Computed values

Formula & Case & Method & Remark & Segregation energy from a substitutional site in bulk Mo (negative if bound) (most stable site) [eV] \\
\hline
Zn solute at the Σ13 (510)/[001] symmetrical tilt grain boundary of bcc Mo & areal solute density 1/0.76 nm⁻² & DFT-PBEsol & the same calculation in r2SCAN missed its lab check & -0.57 \\